hydrogen-passivated silicon (110) surface outside the reaction site, reaction SnH4(g) → SnH3* + H* (dissociative adsorption) at two bonded surface atoms (bare Si and bare Si), 1.25 nm² simulation cell; HSE06-D3(BJ)//r2SCAN+rVV10 with a CCSD(T) cluster correction (remark: r2SCAN+rVV10 missed its lab check on barriers); activation barrier (from the adsorbed state) 0.14 eV; transition-state energy (relative to the separated reactants) -0.46 eV; reverse barrier 2.31 eV
hydroxylated m-HfO<sub>2</sub>(001) (7.6 bridging OH nm⁻²), etch step *Hf + *OH + HF(g) → *Hf-F + H2O(g) (HF turning OH into H2O), in-plane supercell area: 1.06 nm2; HSE06-D3(BJ)//r2SCAN+rVV10 (remark: not checked against measurements; the barrier may be largely the molecule's release from another site); activation barrier (from the adsorbed state) 0.28 eV; transition-state energy (relative to the separated reactants) -0.35 eV; reverse barrier (from the adsorbed products) 0.43 eV
β-Si3N4(0001) with 6.0 OH and 6.0 NH per nm², carrying the product of O-H* + Ru(EtCp)2 → O-Ru(EtCp)* + EtCpH, reaction Ru(EtCp)* + H2 → RuH(EtCp)* + H* (with that H on an atom that held the fragment), 1.50 nm² periodic slab model; ωB97M-V//r2SCAN+rVV10 (remark: not checked against measurements; includes a rearrangement of the surface; the slab has a lower form); activation barrier (from the adsorbed state) 1.02 eV
silanol-terminated SiO<sub>2</sub>(101) in the α-cristobalite structure, α<sub>OH</sub> = 4.9 OH/nm² (single silanols only), reaction O-SiMe3* + BCl3 → O-BCl2* + SiMe3Cl (inhibitor's displacement; following O-H* + SiMe3(NMe2) → O-SiMe3* + HNMe2; the grafted Si is bonded to one O of the surface), 1.63 nm² simulation cell; r2SCAN+rVV10 (remark: not checked against measurements); activation barrier (from the adsorbed state) 1.79 eV; transition-state energy (relative to the separated reactants) 1.12 eV; reverse barrier (from the adsorbed products) 1.99 eV; overall barrier (largest rise from any state to a later one, desorption included) 1.79 eV
H-covered Si(001)-2×1, strained by +3.0% in its plane, reaction Ge (second layer) + Si (top layer) → Ge (top layer) + Si (second layer) (direct exchange between the top two layers; the two bonded atoms swap places directly, with no adatom or vacancy to help), 2.51 nm² cell; HSE06-D3(BJ)//r2SCAN+rVV10 with a ωB97M-V cluster correction (remark: not checked against measurements); activation barrier 4.00 eV; reverse barrier 3.84 eV
sixfold-coordinated site on the α-AlF<sub>3</sub> (01-12) surface, ligand transfer F* + SiCl4 → Cl* + SiFCl3, which hands Cl to a top Al atom (originally bonded to 6 F; already with 2 Cl in place of as many F), in-plane supercell area: 1.92 nm2; RPBE//r2SCAN+rVV10 (remark: r2SCAN+rVV10 missed its lab check on barriers; the products lie above the transition state; the saddle covers only part of the step); activation barrier (from the adsorbed state) 1.09 eV; transition-state energy (relative to the separated reactants) 1.51 eV
bare W(110), reaction Hf(NMe2)4 → C8H23HfN4* + H* (by C-H scission; Hf(NMe2)4 = tetrakis(dimethylamido)hafnium) at a full inhibitor layer of (diethylamino)trimethylsilane (bound by SiMe3(NEt2) → SiC7H18N* + ½ H2; 2.0 per nm²), 1.48 nm² cell; optB88-vdW//r2SCAN+rVV10 (remark: not checked against measurements; an unconfirmed saddle; its electronic state is in doubt; the inhibitors move aside, over an unknown barrier); activation barrier (from the adsorbed state) 1.47 eV
otherwise H-covered 4H-SiC(11-20), reaction C2H5* → H* + C2H4(g) (β-hydride elimination; the group's β H atom goes to the Si atom that bore the alkyl) at two bonded surface atoms (Si-C2H5 and C-H), 1.07 nm² simulation cell; rev-vdW-DF2//r2SCAN+rVV10 (remark: not checked against measurements); activation barrier 4.40 eV; reverse barrier (from the adsorbed products) 3.21 eV
otherwise clean Si(001)-2×1 with one P atom replacing the atom at the nearest equivalent top site not bonded to the site, reaction PH2* → PH* + H* (decomposition of an adsorbed fragment; the group's H moves to a surface Si atom that is two bonds from its site, and its P atom bonds to a surface Si atom that is bonded to its site) at the two atoms of one dimer (Si-PH2 and Si-H), 2.36 nm² simulation cell; HSE06-D3(BJ)//r2SCAN+rVV10 (remark: r2SCAN+rVV10 missed its lab check on barriers; a bare dimer is flat rather than buckled in some state; a structure isn't fully relaxed; its electronic state is in doubt); activation barrier 1.01 eV; reverse barrier 1.17 eV
otherwise clean GaN(10-10) surface, reaction Cl* + H* → HCl(g) (recombinative desorption) at two top atoms that surface each other across a trough (Ga-Cl and N-H), 1.32 nm² simulation cell; ωB97M-V//r2SCAN+rVV10 (remark: r2SCAN+rVV10 missed its lab check on barriers; no saddle was found); activation barrier 2.91 eV
amorphous InGaZnO<sub>4</sub> with 6.9 OH groups per square nanometer, reaction O-ZrCl3* + H2O → O-ZrCl2(OH)* + HCl (co-reactant's ligand exchange; following O-H* + ZrCl4 → O-ZrCl3* + HCl; the grafted Zr is bonded to one O and one OH of the surface), 1.16 nm² simulation cell; r2SCAN+rVV10 (remark: this method missed its lab check on barriers; a higher saddle may lie on the way; one patch of a glass that a learned potential made; other bonds change too; the reference surface relaxed to a lower form); activation barrier (from the adsorbed state) 1.14 eV; transition-state energy (relative to the separated reactants) 0.22 eV; reverse barrier (from the adsorbed products) 0.10 eV; overall barrier (largest rise from any state to a later one, desorption included) 1.42 eV
bare Cu(111), reaction Mo(NMe2)4 → C8H23MoN4* + H* (by C-H scission; Mo(NMe2)4 = tetrakis(dimethylamido)molybdenum), 0.88 nm² cell; rev-vdW-DF2//r2SCAN+rVV10 (remark: r2SCAN+rVV10 missed its lab check on barriers; crowded by its periodic images); activation barrier (from the adsorbed state) 0.74 eV; transition-state energy (relative to the separated reactants) -0.46 eV
β2 phase of the otherwise clean GaAs(001)-(2×4) surface, reaction AsH2* + H* → AsH* + H2(g) (elimination from an adsorbed fragment; the group's H leaves with the other site's H) at a threefold atom at the trench's edge and the dimer atom that it bears (Ga-AsH2 and As-H), 2.55 nm² simulation cell; HSE06-D3(BJ)//r2SCAN+rVV10 (remark: not checked against measurements); activation barrier 2.02 eV
Ge(110):H (1 H per top Ge), etch step (*Ge)(*GeH)2GeH + H2O(g) → (*Ge)(*GeH)2Ge(OH) + H2(g) (H2O replacing H), lateral cell size: 1.36 nm²; r2SCAN+rVV10 (remark: this method missed its lab check on barriers); activation barrier (from the adsorbed state) 1.75 eV; transition-state energy (relative to the separated reactants) 1.61 eV; reverse barrier (from the adsorbed products) 1.71 eV; overall barrier (largest rise from any state to a later one, desorption included) 1.75 eV
amorphous Al<sub>2</sub>O<sub>3</sub> surface bearing 7.2 OH groups per nm², reaction O-H* + Mo(PhEt)2 → O-Mo(PhEt)(PhEt·H)* (Mo(PhEt)2 = bis(ethylbenzene)molybdenum) at a full inhibitor layer of (dimethylamino)trimethylsilane (bound by SiMe3(NMe2) + H* → SiC3H9* + C2H7N; 2.7 per nm²), 1.11 nm² periodic slab model; rev-vdW-DF2//r2SCAN+rVV10 (remark: not checked against measurements; a spectator ligand has slipped on or left its metal; crowded by its periodic images; one patch of a glass that a learned potential made; the slab has a lower form); activation barrier (from the adsorbed state) 4.30 eV
TiN(100) (clean surface), reaction HfCp(OMe)3 → C8H13HfO3* + H* (by C-H scission, with the H going to the surface's N; HfCp(OMe)3 = (cyclopentadienyl)trimethoxohafnium), 1.16 nm² periodic slab model; RPBE//r2SCAN+rVV10 (remark: r2SCAN+rVV10 missed its lab check on barriers; crowded by its periodic images); activation barrier (from the adsorbed state) 1.37 eV; transition-state energy (relative to the separated reactants) 1.16 eV